r²SCAN run on layered hexagonal phase of BeO with a magnesium cation fraction of 50%, constrained to stay flat, fully relaxed Be24Mg24O48 supercell, one special quasi-random structure (remark: not checked against measurements) finished: unit-cell parameter a = 3.098 Å, unit-cell edge c = 4.455 Å